Q: What does HSE06 on r2SCAN geometries give for an O atom (bonded to 2 In and 2 Zn at 2.09 to 2.28 Å) in low-density a-InGaZnO4 model with ρ = 5.24 g·cm⁻³ (defect-free, quenched sample 7) (remark: such values missed their lab check; a learned potential made the glass)?
A: The quadrupole coupling C_Q of ¹⁷O is -2.44 MHz.